Simulation summary

1. Al2CuRh (Fm-3m), substitutional Sn impurity at the Al site, 1 in 16: r2SCAN+SOC electronic density of states near the Fermi level (within about 0.4 eV) 0.353 states/eV per atom
2. TaTi2C3 (P-3m1), B substituting for C (next to 3 Ta and 3 Ti), 1 in 12: r2SCAN meta-GGA electronic density of states near the Fermi level (within about 0.4 eV) 0.228 states/eV per atom
3. WTaS2Te2 (P-6m2), substitutional P impurity at the Te site, 1 in 8: optB88-vdW electronic density of states near the Fermi level (within about 0.4 eV) 0.553 states/eV per atom
4. PdBaP (P-6m2), neutral Pd on the P site, 24-atom cell: HLE17 (remark: doubtful) electronic density of states near the Fermi level (within about 0.4 eV) 0.403 states/eV per atom
5. delta-Al3Pd2: MS0 electronic density of states near the Fermi level (within about 0.4 eV) 0.235 states/eV per atom
6. VZr6Sb2 (P31m), neutral H at an interstitial site, 27-atom cell: GGA-PBEsol electronic density of states near the Fermi level (within about 0.4 eV) 0.839 states/eV per atom
7. Ni2FeMn (P4/mmm), substitutional Co impurity at the Ni site, 1 in 16: optPBE-vdW electronic density of states near the Fermi level (within about 0.4 eV) 1.099 states/eV per atom, total spin magnetic moment of the cell 0.000 Bohr magnetons, largest single-site spin moment (m_max) 2.770 Bohr magnetons
8. Cu11Al (P-62m): HISS (remark: doubtful) electronic density of states near the Fermi level (within about 0.4 eV) 0.174 states/eV per atom
9. YScAu2Ge2 (P3m1), Ni substituting for Au (7-fold site), 1 in 8: HSE06 hybrid DFT electronic density of states near the Fermi level (within about 0.4 eV) 0.120 states/eV per atom
10. Ir9HfSc2 (P4/mmm), neutral vacant Sc site, 24-atom cell: r2SCAN meta-GGA electronic density of states near the Fermi level (within about 0.4 eV) 0.820 states/eV per atom
11. IrHf4As (P4/mcc), substitutional P impurity at the As site, 1 in 4: optPBE-vdW electronic density of states near the Fermi level (within about 0.4 eV) 0.839 states/eV per atom
12. Y3Si2 (P4/mbm), substitutional Al impurity at the Si site, 25% Al: HSE06 hybrid DFT electronic density of states near the Fermi level (within about 0.4 eV) 0.623 states/eV per atom
13. W3CoB3 (Cmcm), neutral B interstitial, 42-atom cell: BEEF-vdW electronic density of states near the Fermi level (within about 0.4 eV) 0.391 states/eV per atom
14. ZnFe4W (F-43m): GGA-PBEsol electronic density of states near the Fermi level (within about 0.4 eV) 0.958 states/eV per atom, spin polarization near EF -11.61 %, largest single-site spin moment (m_max) 1.534 Bohr magnetons
15. AgRhF6 (R-3), substitutional Li impurity at the Ag site, 1 in 4: MS-B86bl electronic density of states near the Fermi level (within about 0.4 eV) 0.439 states/eV per atom, spin polarization near EF -81.16 %, total spin magnetic moment of the cell 7.997 Bohr magnetons, largest single-site spin moment (m_max) 0.908 Bohr magnetons
16. In5Sc3 (Cmmm), neutral vacant In site (site 3 of 3), 32-atom cell: r2SCAN+SOC electronic density of states near the Fermi level (within about 0.4 eV) 0.611 states/eV per atom